Formula, Symmetry, Case, Method, Ionization energy [eV]
Sn2(BF4)F3, Pnma, "(001) surface, ending in Sn over F, from the bulk band edges", r²SCAN+rVV10, 6.85